formula & space group & theory & calculated electronic band gap [eV] \\
\hline
CuAg$_{2}$PSe$_{4}$ & I$\bar{4}$, no. 82 & HSE06 & 1.29 \\